Computed values

Crystal & Symmetry & System & Functional & Remark & Result \\
\hline
substitutional Zr at a lattice site 1.9 Å below the ferromagnetic Co(0001) surface & - & - & rev-vdW-DF2 & - & height of Zr above the clean surface's top atoms -1.83 Å; displacement of Zr from the lattice site 0.11 Å; distance from Zr to the nearest Co 2.54 Å; Bader charge of Zr 1.29 e; change in the slab's magnetic moment -4.4 μB; largest displacement of a host atom 0.25 Å \\
solid LiMg(hmds)3 & - & molecular crystal, space group P-1, 2 formula units per primitive cell & rev-vdW-DF2 & - & mean Mg-N bond length 2.078 Å; mean Li-N bond length 2.008 Å; mean bridged Li-Mg distance 2.645 Å; shortest intermolecular H-H contact 2.07 Å; shortest intermolecular C-H contact 2.86 Å; shortest intermolecular C-C contact 3.57 Å \\
CH2CH* → CH2C* + H* on the Al-terminated Ni2Al3(10-11) surface & - & - & harmonic transition-state theory on r²SCAN+rVV10//rev-vdW-DF2 & the same calculation in rev-vdW-DF2 missed its lab check on barriers & log10 of the forward rate constant in s⁻¹ (200 °C) 5.8; log10 of the forward rate constant in s⁻¹ (300 °C) 7.1; log10 of the forward rate constant in s⁻¹ (400 °C) 8.0; log10 of the backward rate constant in s⁻¹ (300 °C, per site at unit coverages) 3.7 \\
clean (101) face of anatase-phase TiO2 & - & etch step CF3I(g) → CF3 (on 1 O and 1 Ti) + I (on 1 Ti) (CF3I breaking its C-I bond), 1.16 nm² cell & r²SCAN+rVV10 & not checked against measurements & adsorption energy before reaction (negative if bound) -0.56 eV; reaction energy (from the separated reactants to the product) -1.41 eV \\
amorphous phase of In-Ga-Zn-O with 1:3:2 cation stoichiometry & - & Ga atom (bonded to 4 O; 2.96 Å from the defect) at an O vacancy holding one H (charge +1; as H on metal; the missing O was bonded to 2 Ga and 2 Zn; nearest metals Zn at 1.7 Å, Ga at 1.9 Å, Ga at 2.3 Å, Zn at 2.4 Å and Ga at 3.4 Å) & r2SCAN meta-GGA & not checked against measurements; a learned potential made the glass; without the cell's charged background, about 0.2 eV higher per unit of positive charge; with the core hole its sign may differ & initial-state Ga 1s binding-energy shift (relative to its element's mean in the defect-free film) 0.17 eV; initial-state Ga 1s binding-energy shift (relative to the same atom without the defect) -0.04 eV \\
Ruddlesden-Popper Sr5Ti4O13 with 2 La_Sr + 2 Al_Ti in a supercell of 2 formula units & - & lowest arrangement found, stress-free, space group P-1, the ideal Ruddlesden-Popper cell's axes a ≤ b, single domain at 0 K and fixed strain & r²SCAN+rVV10 with PBEsol's Born charges and ε∞ & this method missed its lab check; its symmetry isn't settled & permittivity between fields of ±1 MV/cm (along a) 62.4; polarization induced by 1 MV/cm (along a) 5.44 μC/cm²; energy density stored at 1 MV/cm (along a) 2.65 J/cm³ \\
RhSi & #62 & ruthenium impurity atoms dissolved, rich limits set by the pure elements or spontaneous vacancies, ignoring other compounds & PBEsol on r²SCAN geometries & the same calculation in r2SCAN missed its lab check & equilibrium activation energy of diffusion by Rh vacancies, from its most stable site (Rh-rich) 5.72 eV; equilibrium activation energy of diffusion by Rh vacancies, from its most stable site (Si-rich) 3.95 eV \\
the reaction CH3CH2OH* → CH2CH2OH* + H* on Ru(0001) precovered with 1.3 dmpd per nm² & - & 1.59 nm² cell, dmpd: 2,4-dimethylpentadienyl & rev-vdW-DF2 & this method missed its lab check on clean surfaces' barriers & activation barrier from the adsorbed reactant 0.64 eV; reverse activation barrier from the separately adsorbed products 0.82 eV \\